Compound  Symmetry  Functional  Average distance from the F site to its first coordination shell [Å]
Au1 Br3 F1 K1 Rb1  Pm  DFT-r2SCAN  2.244